DFT results

formula & case & method & remark & segregation energy from substitutional solution in the Al$_{3}$Sc bulk (negative when the solute is bound) [eV] \\
\hline
Co substituting for Al at the coincidence interface of Al3Sc(111) with Ti-terminated TiN(111) & substituting for Al 3.6 Å from the interface plane, one solute atom per 0.87 nm², matched at 1:4 surface cells, rotated by 0°, TiN strained by -3.4% and -3.4% & r2SCAN & not checked against measurements; an idealized interface, with no sites tried inside the TiN & 0.16 \\